orthorhombic Pt2Co5Cu in Cmmm | HSE (remark: doubtful: it includes the strain energy of another functional's geometry) | formation energy from the elements -0.2 eV per atom